Within r2SCAN meta-GGA, an O atom (neighbours Ga at 1.85 Å (which has 3 O), Ga at 1.87 Å (5 O), Zn at 1.90 Å (4 O); 2.91 Å from the defect) at interstitial H (charge -1; as H on metal; nearest metals Ga at 1.5 Å, In at 3.0 Å, Ga at 3.2 Å, Ga at 3.4 Å and Ga at 3.5 Å) in amorphous InGaZnO4 of low density (4.75 g/cm³) (remark: not checked against measurements; a learned potential made the glass; usually not the lowest form at this charge; without the cell's charged background, about 0.2 eV higher per unit of positive charge; with the core hole its sign may differ) is found to have an initial-state O 1s binding energy relative to the average for oxygen in the defect-free film of -0.55 eV and an initial-state O 1s core-level shift (CLS) from the same atom's binding energy in the pristine structure of -0.44 eV.